* HfTiS2Se2 (P2/m), sheet, 2 layers: rVV10 (remark: doubtful: the gap is so narrow that the bands may be crossed or inverted) theoretical bandgap energy 0.10 eV
* LuNbO4 (P2/c), (001) surface, 10.5 Å film: AM05 theoretical bandgap energy 3.14 eV
* orthorhombic CaZrO3: DFT (LDA) theoretical bandgap energy 3.87 eV
* NbMoCN (P6_3mc), (11-20) surface, t_film = 4.4 Å: DFT-PBE theoretical bandgap energy 0.00 eV
* CuAuSn, (001) film, around 13 angstroms thick, outermost tin swapped out for silicon: DFT-PBE theoretical bandgap energy 0.00 eV
* ScHfCo2In (Cmmm): DFT (LDA) theoretical bandgap energy 0.00 eV
* rock-salt AgCl (Fm-3m), (001) surface, 13.6 Å film: DFT-PBE theoretical bandgap energy 1.00 eV [observed: bulk AgCl (Fm-3m): band gap 3.2 eV (indirect)]
* YGaAl2O6 (R32): DFT-PBE theoretical bandgap energy 2.58 eV